Crystal  Case  Theory  Remark  Solution energy (against bulk Co) [eV]  Solution energy (against a free Co atom) [eV]
an extra Co atom in amorphous AlN  charge +1, Fermi level at mid-gap, mean over cells' lowest sites  r²SCAN+rVV10 on r²SCAN geometries  not checked against measurements; a learned potential made the glass  1.46  -3.43